formula, space group, case, theory, remark, largest local magnetic moment (spin contribution) [μ_B]
L12 Fe3Pt, -, "Au_Fe defect, 1 out of 24", HSE12, -, 3.410
α-manganese molybdate, "C2/m, monoclinic", -, r2SCAN+rVV10, not the ground state, 4.247
Fe2P2O7, C2/m, "(010) surface, 12.0 Å film", DFT-PBEsol, -, 3.351
RbCrSe2, R-3m, -, r2SCAN+rVV10, -, 3.122
trigonal Cs1 Fe1 Mo2 O8, "P-3m1, trigonal", "Vac_Mo⁰ defect, 36-site supercell", DFT-PBEsol, not the ground state, 3.799
Gd3TaO7, C2221, -, DFT-r2SCAN, -, 6.931
MnZnTi2O6, R3, -, DFT-r2SCAN, -, 4.238
orthorhombic Ba2 Cr1 F6, "Cmce, orthorhombic", -, PBEsol+U, -, 3.734
Ni4 O5 Zn1, -, "thin (001)-oriented layer, approx. thickness: 7 Å, orientation: {110} (parent cubic basis), substitution: Mn for outermost Ni", PBEsol+U, -, 4.551
BN, F-43m, "neutral F interstitial, 54-atom cell", DFT-r2SCAN, doubtful, 0.568
NpO2F2, R-3m, "sheet, 1 layer", rev-vdW-DF2, -, 1.089
ε-cobalt monosilicide, -, "Cd_Si defect, 1 out of 16", AM05, -, 0.002
Cr2GaC, R-3m, -, DFT-PBEsol, "doubtful: differences from other cells or methods may come from unequal k-meshes, smearings or other settings", 0.650
orthorhombic Mn1 N4 P1 Zn2, "Fmm2, orthorhombic", -, TM, -, 3.543
(010) monoclinic C2 N2 Ti5 V3 surface, "Cm, monoclinic", slab thickness = 6.8 Å, SOGGA, "doubtful: differences from other cells or methods may come from unequal k-meshes, smearings or other settings", 0.867
tetragonal lanthanum vanadate, -, "Sc_V defect, 1 out of 6", DFT-r2SCAN, -, 0.385